Calculated properties

RPBE gives Co substituting for Si at the asymmetric 61.9° grain boundary (1 -5 5)/(-7 -1 1) (Σ17) in fluorite CoSi2 (lowest arrangement found, 3.96 antisite atoms per nm²) (remark: not checked against measurements; may depend on the cell's size) a ⟨E_seg⟩ per antisite atom (bulk CoSi2 substitutional reference, negative if bound) of -1.40 eV.